{"formula": "InGaAl2O6", "sg": "R3, No. 146", "case": "neutral v_In center, simulation box of 40 atoms", "xc": "DFT (PBEsol)", "net spin magnetic moment per cell [μ_B]": 2.999, "maximum local spin moment [μ_B]": 0.397}